Formula & Method & Remark & Result \\
\hline
Co(0001) on diamond-type C(111) & r2SCAN+rVV10 & - & interface spacing 1.95 Å \\
tetragonal BiOF(001) on a monoclinic HfSe$_3$(001) substrate & r2SCAN+rVV10 with HSE06 band edges & - & valence band discontinuity ΔE$_v$ (positive if higher in BiOF) -1.56 eV \\
InAlAs$_2$–amorphous Ga$_2$O$_3$ interface & dielectric-dependent PBE0 & a learned potential made the glass; this method failed its lab check & calculated insulator band gap 4.686 eV \\
hexagonal Cr$_2$AlC(0001) contact on hexagonal Ba$_4$Ta$_2$O$_9$(0001) & r2SCAN+rVV10 with HSE06 band edges & this method failed a lab check: a barrier's change between two metals on one substrate & Schottky barrier Φ$_n$ 4.77 eV; Schottky barrier Φ$_p$ 0.83 eV \\
rutile IrO$_2$(100) on a rhombohedral BiFeO$_3$(11$\bar{2}$0) substrate & r2SCAN+rVV10 & - & shortest nearest-neighbor distance across the interface 1.93 Å \\
Sc$_5$Si$_3$/Si(111) metal-semiconductor junction, with Sb segregated at the interface & r2SCAN with HSE06 band edges & this method failed its lab check & Schottky barrier Φ$_n$ 0.26 eV; Schottky barrier Φ$_p$ 0.86 eV \\
Ni(001) on CdF$_2$(111) & r2SCAN+rVV10 & - & interface spacing 1.69 Å \\
In0.1875Al0.0625Ga0.75As0.4375P0.5625/Ge on Ge(110) & HSE06 with spin–orbit coupling & - & valence band discontinuity ΔE$_v$ (positive if higher in In$_{0.1875}$Al$_{0.0625}$Ga$_{0.75}$As$_{0.4375}$P$_{0.5625}$) -0.844 eV; calculated band gap E$_g$ of In$_{0.1875}$Al$_{0.0625}$Ga$_{0.75}$As$_{0.4375}$P$_{0.5625}$ 1.716 eV; calculated band gap E$_g$ of Ge 0.716 eV \\